harmonic transition-state theory on optB88-vdW//rev-vdW-DF2 predicts that the bond scission step AlH(CH$_3$)$_2$* → Al(CH$_3$)$_2$* + H* on the Al/Rh-terminated (110) facet of RhAl at an initial coverage of 5.9 Cl* per nm² (slab area 1.01 × 10⁻¹⁴ cm² per cell) (remark: the same calculation in rev-vdW-DF2 missed its lab check on clean surfaces' barriers; the layer rearranges into a higher form than its reference, and a lower one may exist) has a log10 of the backward rate constant in s⁻¹ (300 °C, per site at unit coverages) of 12.7 and a log10 of the reaction probability per collision from the gas (300 °C, if the layer doesn't block it) of 0.0. HSE06 on r2SCAN geometries gives an H atom (of a hydroxyl; nearest O at 0.981 and 1.97 Å; its O has In at 2.29 Å (which has 6 O), In at 2.40 Å (6 O), In at 2.44 Å (6 O)) at interstitial H (charge +1; as a hydroxyl; nearest metals In at 2.5 Å, In at 2.7 Å, In at 2.9 Å, In at 3.2 Å and In at 3.3 Å) in a-InGaO (In:Ga = 3:1) (remark: such values missed their lab check, which had only other elements; a learned potential made the glass) a quadrupole coupling C_Q of ²H of 0.252 MHz and a field-gradient asymmetry η of 0.07. r2SCAN+rVV10 predicts that a C atom (bonded to 2 H and 2 C; one of 2 alike) of intact adsorbed BuNH2 on amorphous SiO$_2$ with 4.1 F atoms/nm² (surface concentration Γ = 0.69 nm⁻²) (remark: one small patch, and a learned potential made the glass; the surface is metastable, as it has a lower form) has a shortest bond length C-H of 1.09 Å, a longest bond length C-H of 1.10 Å, a bond length C-C of 1.52 Å and a height above the adsorbate-free surface's top heavy atom of 1.5 Å. r2SCAN+rVV10 gives the reaction Se-Se + H2O → Se-OH + H-Se of one molecule with one Se-Se bond in amorphous As2Se3 (at one 2.36 Å bond picked for a low product, with the attacked Se bonded to 1 Se and 1 As, and the leaving Se to 1 Se and 1 As at an angle of 108° to the bond) (remark: not checked against measurements; a learned potential made the glass) an energy of the molecule beside the bond before it reacts (relative to the free gas and the empty glass) of -0.52 eV. DD-r2SCAN + one-dimensional multiphonon theory with HSE06 coupling predicts that F on O's site next to interstitial F in InGaZnO4 in P2/m (with its cations ordered, on the O site with 2 Ga + 2 Zn neighbours at a mean 1.99 Å, net spin 1 μB at charge +1 and 0 μB at charge 0) (remark: from an extrapolated curve; near or past the s-wave limit, so it only shows fast capture; such values missed their lab check badly, and real capture can be far faster) has a direct multiphonon capture cross-section at 300 K (hole capture at charge 0) of 2.3e-14 cm². DFT-r2SCAN predicts that the 12 In atoms in amorphous phase of In-Ga-Zn-O with 1:4:1 cation stoichiometry (defect-free, melt-quenched sample 7) (remark: not checked against measurements; a learned potential made the glass) has a mean initial-state In 1s binding-energy shift (of the 6 bonded to 5 O, relative to the mean of all) of -0.04 eV and a mean initial-state In 1s binding-energy shift (of the 6 bonded to 6 O, relative to the mean of all) of 0.04 eV. LAK ΔSCF on r2SCAN geometries gives an O atom (neighbours Zn at 1.96 Å (which has 4 O), Zn at 2.00 Å (4 O), In at 2.13 Å (5 O), In at 2.19 Å (5 O)) in amorphous In-Ga-Zn oxide (In:Ga:Zn = 1:1:4) (defect-free, quenched sample 5) (remark: not checked against measurements; a learned potential made the glass) a core-level O 1s binding-energy shift (relative to its element's mean in the defect-free film) of -0.29 eV. DFT-r2SCAN gives H interstitial near the Ge(001) interface with GeO$_2$ (7.7 Å from interface 2 into the Ge, 2×Ge bonds at Q = +1, 1×Ge bonds at Q = -1, E$_F$ at Ge valence-band top, chemical potential from the isolated H$_2$ molecule) (remark: one site in one model; its depth differs with its charge; not checked against measurements) a formation energy (charge -1) of 1.70 eV. rev-vdW-DF2 predicts that the reaction MoOCl4(g) + 4/7 (CH3)2NNH2(g) → Mo(s) + 4/7 HCN(g) + 4/7 CO(g) + 2/7 N2(g) + 3/14 O2(g) + 4 HCl(g) (remark: this method missed its lab check, putting depositions too far uphill) has an electronic reaction energy of 3.79 eV, a reaction free energy with each gas at 1 bar (200 °C) of 0.55 eV, a reaction free energy with each gas at 1 bar (300 °C) of -0.02 eV and a reaction free energy with each gas at 1 bar (400 °C) of -0.59 eV. r2SCAN+rVV10 gives the etch step (*Ge)(*Si)(*SiH)Ge(OH) + H2O(g) → (*Ge)(*Si)Ge(OH)2 + *SiH2 (H2O breaking the Ge-Si dimer bond) on Si$_{0.5}$Ge$_{0.5}$(100)(2×1) with two H per dimer (one on each atom) (Ge centre, starting bond lengths Ge–O 1.81 Å, Ge–Si 2.40 Å, Ge–Si 2.48 Å, Ge–Ge 2.45 Å, 2.48 Å bond cleaved, surface area per cell 1.22 nm²) (remark: not checked against measurements; one random arrangement of the alloy) an adsorption energy before reaction (negative if bound) of -0.50 eV and a reaction energy (from the separated reactants to the product) of -0.40 eV. DFT-HSE06 predicts that a defect pair of substitutional zirconium on the gallium site and substitutional beryllium on the gallium site in β-Ga$_2$O$_3$ in No. 12 (minimum-energy configuration at every charge state) (remark: its two charges lie on unlike sites or axes; not checked against measurements) has a transition level above valence band (+1/0) of 0.69 eV, a pressure coefficient of the transition level's height above the valence band (+1/0) of -16 meV/GPa and a pressure coefficient of the transition level's depth below the conduction band (+1/0) of 62 meV/GPa. PBE0-D3(BJ)/SMD//B3LYP-D4 predicts that the Si-O bond-cleavage reaction of Si(C(CH$_3$)$_3$)(OH)$_2$-OSiH$_3$ with HF and H$_3$O⁺ in aqueous medium (cluster model of low-k film or silane monolayer) (microsolvated by 3 additional H2O, c(preassociated etchant) = 1 mol/L, associative path) (remark: this method missed its lab check; the change with temperature is unreliable) has a log10 of the Eyring rate per bond in s⁻¹ (80 °C, 1 mol/L of preassociated etchant) of -0.5. r2SCAN on HSE06 geometries gives a defect pair of substitutional yttrium on the aluminum site and substitutional chlorine on the oxygen site in alpha-Al$_2$O$_3$ (charge +2, spin 1/2, about C1 symmetry, nucleus: Al with 5 O at 1.78 to 2.02 Å, 2.37 Å from the atom with the most spin) (remark: the isotropic part lacks core polarization) an isotropic ²⁷Al hyperfine coupling a of -12.2 MHz and an axial ²⁷Al hyperfine coupling b (A∥ = a + 2b) of 0.44 MHz. LAK on r2SCAN geometries gives an In atom (bonded to 5 O; 3.95 Å from the defect) at an O vacancy holding two H (charge +2; as one H on metal and a hydroxyl; the missing O was bonded to 3 In; nearest metals In at 2.1 Å, In at 2.1 Å, In at 2.2 Å, In at 3.0 Å and In at 3.5 Å) in amorphous phase of In-Ga-Zn-O with 4:1:1 cation stoichiometry (remark: such values missed their lab check, which had only other elements; a learned potential made the glass; the structure isn't a minimum in HSE06; the sign means little, as η is near 1) a quadrupole coupling C_Q of ¹¹⁵In of 173 MHz. harmonic transition-state theory on optB88-vdW//rev-vdW-DF2 gives the surface reaction SiH$_3$N(CH$_3$)$_2$_ad → SiH$_2$N(CH$_3$)$_2$_ad + H_ad on Si-terminated Mo$_3$Si(110) in the presence of 5.9 coadsorbed I per nm² (slab area 1.35 × 10⁻¹⁴ cm² per cell) (remark: the same calculation in rev-vdW-DF2 missed its lab check on clean surfaces' barriers; the layer rearranges into a higher form than its reference, and a lower one may exist; getting through the layer probably has a higher barrier; may be too fast, as any rise to the separated fragments isn't counted) a log10 of the forward rate constant in s⁻¹ (200 °C) of -3.7, a log10 of the forward rate constant in s⁻¹ (300 °C) of -1.5, a log10 of the forward rate constant in s⁻¹ (400 °C) of 0.0 and a log10 of the reaction probability per collision from the gas (300 °C, if the layer doesn't block it) of -13.6. PBEsol with a finer k-mesh on r2SCAN+rVV10 geometries gives a ferroelectric Pca2_1 Hf$_{0.5}$Zr$_{0.5}$O$_2$(001) film sandwiched between N-terminated TiN(111) electrodes under short-circuit conditions (8 cation planes thick, ordered alloy, rock-salt TiN strained to fit the film, abrupt single-domain model, polarization counted from cubic fluorite, with 1/2 O added and 1/2 H added for each outermost cation at its top interface) (remark: not checked against measurements; an electrode reconstructed) an energy difference between the polarities (polarized up minus down) of 0.34 J/m². LAK on r2SCAN geometries gives a Ga atom (bonded to 4 O; 3.48 Å from the defect) at an O vacancy with one H 2.8 Å away (charge -1; as H on metal; the missing O was bonded to 3 Ga; the metals nearest to the vacant site are Ga at 1.5 Å, Ga at 1.6 Å, Ga at 2.5 Å, Zn at 3.3 Å and Zn at 3.7 Å) in a-GaZnO (Ga:Zn = 1:2) (remark: such values missed their lab check; a learned potential made the glass; metals trap two of the electrons, and in HSE06 such forms are almost never as stable as charge +1) a quadrupole coupling C_Q of ⁷¹Ga of 11.0 MHz. DFT-r2SCAN gives a defect pair of the oxygen self-interstitial and substitutional yttrium on the lanthanum site in hexagonal La$_2$O$_3$ (O site (4 × La, 2.37–2.45 Å), q = +2) a Bader charge of O (mean over 2 atoms 1.4 Å from the defect's centre) of -0.77 e, a Bader charge of O (one atom 2.7 Å from the defect's centre) of -1.40 e, a Bader charge of O (mean over 2 atoms 2.8 Å from the defect's centre) of -0.77 e, a Bader charge of La (one atom 3.0 Å from the defect's centre) of 2.13 e, a Bader charge of O (mean over 2 atoms 3.2 Å from the defect's centre) of -1.38 e and a Bader charge of La (mean over 2 atoms 3.2 Å from the defect's centre) of 2.08 e. B2GP-PLYP-D3(BJ)//ωB97X-D3(BJ) predicts that the gas-phase dissociation GeMe3(NiPr2) → GeMe2(NiPr2) + CH3 (remark: not checked against measurements) has a bond dissociation energy at 0 K of 3.21 eV. r2SCAN molecular dynamics predicts that the recoil ejection of Zn from the surface of originally bare wurtzite ZnO(10-10) on which O has been replaced by 2 Cl at 1.5 per nm² (kick along the outward normal to the Zn atom, which has 2 Zn-O and 2 Zn-Cl bonds to the surface and lies 2.85 Å below the highest atom, 1.34 nm² cell at 0 K, one trajectory after a recoil of 13.85 eV, the departing fragment being the kicked atoms with any ligands that hung on them, less any that have broken away) has a force pulling the departing fragment back (at 67.82 fs) of 2.03 eV/Å, a force pulling the departing fragment back (at 81.35 fs) of 1.79 eV/Å, a force pulling the departing fragment back (at 93.7 fs) of 1.67 eV/Å, a force pulling the departing fragment back (at 110.21 fs) of 1.70 eV/Å, a force pulling the departing fragment back (at 128.18 fs) of 1.45 eV/Å and a force pulling the departing fragment back (at 147.98 fs) of 0.55 eV/Å. HSEsol gives a defect pair of a beryllium vacancy and substitutional fluorine on the oxygen site in wurtzite BeO (minimum-energy configuration at every charge state) (remark: the spin is unsure; not checked against measurements) a lowest principal value of the elastic dipole (positive if it expands the crystal) (charge +1, Fermi level at the valence band top) of -0.6 eV, a middle principal value of the elastic dipole (positive if it expands the crystal) (charge +1, Fermi level at the valence band top) of 3.3 eV and a highest principal value of the elastic dipole (positive if it expands the crystal) (charge +1, Fermi level at the valence band top) of 7.2 eV. r2SCAN-D4/SMD//B3LYP-D4 predicts that the aqueous cleavage of the Si-Si bond of SiH(OSiH3)2-SiH3 (a cluster model of silicon's native oxide) by acid hydrolysis with H3O⁺ (3 further explicit waters, etchant at 1 mol/L, direct path with no adduct) (remark: this method missed its lab check; probably too high, as the hydronium must stay beside the bond) has a Gibbs energy barrier at 25 °C (largest rise from the reactants or any minimum reached first) of 149.2 kJ/mol and a log10 of the Eyring rate per bond in s⁻¹ (25 °C, 1 mol/L of etchant) of -13.3. DFT-r2SCAN predicts that Zn-doped AlP (F-43m, 7.6×10²⁰ cm⁻³, 3.12% of Al sites substituted) (periodic dopants in charge state q = 0, undoped lattice parameters from r2SCAN, w/o SOC) (remark: not checked against measurements) has a number of free holes per dopant of 1. DFT-r2SCAN predicts that B-doped GaAs (F-43m, 6.9×10²⁰ cm⁻³, 3.12% of Ga sites substituted) (periodic dopants in charge state q = 0, undoped lattice parameters from r2SCAN, w/o SOC) (remark: not checked against measurements) has a shift of the valence band edge on doping (aligned at the host's cores) of -0.002 eV, a spectral weight kept by the valence band edge of 98 %, a share of the valence band edge on B of 0.4 %, a shift of the conduction band edge on doping (aligned at the host's cores) of -0.108 eV, a spectral weight kept by the conduction band edge of 89 % and a share of the conduction band edge on B of 3.5 %. PBEsol with spin–orbit coupling + Landauer transport predicts that H at the [1-10]-tilt Σ3 (111) symmetric grain boundary in bcc W (interstitial site, solute coverage 5.75 atoms/nm²) (remark: the same calculation in r2SCAN missed its lab check on pure metals' clean boundaries; may not be converged) has a specific resistance added to the clean boundary's of 0.030 fΩ m², a specific resistance of 1.48 fΩ m², a mean electron reflection probability of 53.9 % and a Landauer conductance per area of 0.3650 ×10¹⁵ S/m². LAK on r2SCAN geometries gives a Zn atom (bonded to 5 O; 4.00 Å from the defect) at an O vacancy holding one H (charge -1; as H on metal; the missing O was bonded to 1 In, 1 Ga and 1 Zn; nearest metals Ga at 1.8 Å, Zn at 1.9 Å, Zn at 2.5 Å, In at 2.7 Å and Ga at 3.6 Å) in amorphous phase of In-Ga-Zn-O with 2:1:2 cation stoichiometry (remark: such values missed their lab check; a learned potential made the glass; it may ionize in a larger cell; metals trap two of the electrons, and in HSE06 such forms are almost never as stable as charge +1) a quadrupole coupling C_Q of ⁶⁷Zn of 17.0 MHz. optB88-vdW//rev-vdW-DF2 gives the reaction Ru(CH3C(O)CHC(CH2)O)(acac)(CO)2* → Ru(acac)(CO)2* + CH3C(O)CHC(CH2)O* on Al/Ru-terminated RuAl(110) (acac: acetylacetonate) (remark: the same calculation in rev-vdW-DF2 missed its lab check; the barrier may be far too high, as the path may not begin at the reactant's lowest pose) an activation barrier from the adsorbed reactant of 0.51 eV. RPBE on r2SCAN geometries predicts that vacancy-mediated platinum diffusion in Nb1 Si2 in No. 180 (Si sublattice, paired with V_Si, rich limits at the elemental references or the onset of spontaneous vacancy formation, other compounds not considered) (remark: the same calculation in r2SCAN missed its lab check; diffusion in real samples may be far faster) has an activation energy of diffusion with equilibrium vacancies (Nb-rich) of 2.03 eV and an activation energy of diffusion with equilibrium vacancies (Si-rich) of 2.82 eV. rev-vdW-DF2 gives the reaction HCl* + O* → OH* + Cl* on Si-terminated ZrSi2(021) (axes c < a < b) a Cl-H distance in the transition state (breaking bond) of 1.41 Å, a H-O distance in the transition state (forming bond) of 1.42 Å, a magnitude of the transition state's imaginary frequency (rigid slab) of 118 cm-1, a net Bader charge on the adsorbate in the transition state of -1.50 e and a zero-point correction to the forward barrier of -0.03 eV. PBE0-D3(BJ)/SMD//B3LYP-D4 gives the aqueous cleavage of the Ge-Ge bond of GeH2(GeH3)-GeH3 (a cluster model of germanium) by OH⁻ (2 further explicit waters, etchant at 1 mol/L, direct path with no adduct) (remark: this method missed its lab check; no saddle was found, so a constrained structure stands in for it) a Gibbs energy of the first transition state relative to the separated reactants (Ge-O forms, Ge-Ge breaks and H transfer, 25 °C) of 86.6 kJ/mol. HISS predicts that defect complex of N_O and H near the interface of amorphous SiO$_2$ on amorphous InGaZnO$_4$ (6.3 Å into the a-InGaZnO$_4$ from interface 2) (remark: one site in one model; a metastable level in HSE06; the passivant doesn't stay bonded at the defect; includes a wider rearrangement of the stack; an unsure charge correction; the same calculation in HSE06 missed its lab check) has a transition level above valence band of amorphous InGaZnO4 (+6/+5) of 2.46 eV, a transition level above valence band of amorphous InGaZnO4 (+4/+3) of 2.27 eV and a transition level above valence band of amorphous InGaZnO4 (+3/+2) of 2.43 eV. HSE06 ΔSCF on r2SCAN geometries gives a defect pair of substitutional sulfur on the oxygen site and substitutional niobium on the hafnium site in m-HfO$_2$ (charge +1, on the O site with 3 Hf at 2.04 to 2.14 Å, atom: S with 1 Nb at 2.32 Å, 4 Hf at 2.41 to 3.19 Å and 9 O at 2.64 to 2.99 Å, part of the defect) (remark: such values missed their lab check, which had only other elements) a core-level S 2p binding-energy shift (relative to S on O's site at charge 0) of 0.52 eV.